Calculated properties

* B31 NiSi, (110) face, 8.4 Å thick: DFT (PBEsol) mean density of states in a window of roughly ±0.2 eV centred on E$_{F}$ 0.338 states/eV per atom
* wurtzite Si$_{0.5}$Ge$_{0.5}$, (10-10) face, hydrogen-terminated film, 16.9 Å thick: DFT (PBE) IP 4.30 eV
* Nb$_{5}$TaAs$_{3}$P$_{3}$ (Cm, #8): DFT (PBEsol) mean density of states in a window of roughly ±0.4 eV centred on E$_{F}$ 0.259 states/eV per atom
* BN, ultrathin sheet: SCAN CBM depth below vacuum 0.83 eV
* orthorhombic MnP (Pnma, #62), (100) face, 5.2 Å thick: DFT (PBE) mean density of states in a window of roughly ±0.2 eV centred on E$_{F}$ 0.742 states/eV per atom, spin polarisation near the Fermi level -35.47 %, maximum local spin moment 2.562 Bohr magnetons
* ordered Ba$_{0.5}$Ca$_{0.5}$Sb$_{2}$ (Pm, #6), bismuth dopant on an antimony site (site 4 of 4), 1/16 substitution: PW91 (remark: doubtful: it includes the strain energy of another functional's geometry) substitution energy E$_{sub}$ 0.09 eV
* Fe$_{6}$Mn (C2/m, #12): MEAM (force field) bulk modulus 165 GPa
* hcp Pd, (0001) face, 13.7 Å thick: r2SCAN meta-GGA work function Φ 5.26 eV; vs experiment: Pd (fcc, Fm-3m): work function 5.12 eV
* ordered Hf$_{0.5}$Zr$_{0.5}$GeO$_{4}$ (I-4, #82), neutral hafnium antisite on the germanium site (site 2 of 2), supercell of 24 atoms: HSE06@PBE calculated maximum gap around the Fermi energy 6.071 eV, calculated energy gap between occupied and unoccupied states 6.071 eV
* GeSi$_{3}$C$_{3}$Sn (P3m1, #156), neutral carbon vacancy (site 1 of 3), supercell of 32 atoms: DFT-LDA mean density of states in a window of roughly ±0.4 eV centred on E$_{F}$ 0.126 states/eV per atom
* SnZnAsSb (R3m, #160), (11-20) face, 8.5 Å thick: DFT (PBEsol) IP 4.67 eV
* BaSi$_{2}$ (P6/mmm, #191), neutral barium vacancy, in the barium-rich limit, using a cell of 36 atoms: DFT (PBEsol) defect formation enthalpy ΔH$_{f}$ 3.09 eV